| Compound | Case | Theory | Remark | Result |
|---|---|---|---|---|
| a-InGaZnO₄ | Ga atom (neighbours O at 1.82, 1.85, 1.86 and 1.93 Å; nearest metal Zn at 2.88 Å; 4.16 Å from the defect) at an O vacancy (charge +1; the missing O was bonded to 2 In and 1 Ga; nearest metals Ga at 1.9 Å, In at 2.1 Å, In at 3.0 Å, Ga at 3.7 Å and Ga at 3.7 Å) | LAK on r2SCAN geometries | a learned potential made the glass; it may ionize in a larger cell; this form is never the stable one in HSE06 | atomic s spin population ρs in the PAW sphere 0.007 electrons; α minus β p-electron population in the atom's PAW sphere 0.006 electrons; d spin density integrated over the atom's PAW sphere 0.001 electrons |
| SiCl(CH₃)₃* → Si(CH₃)₃* + Cl* on Ru(0001) | - | harmonic transition-state theory on r2SCAN+rVV10//rev-vdW-DF2 | the same calculation in rev-vdW-DF2 missed its lab check on barriers | log10(kf/s⁻¹) at 200 °C 6.1; log10(kf/s⁻¹) at 300 °C 7.1; log10(kf/s⁻¹) at 400 °C 7.9; lg(k_rev/s⁻¹) at 300 °C, site-normalised, unit coverages -4.6; log10 of the reactive uptake coefficient per gas-surface collision at T = 300 °C -1.4 |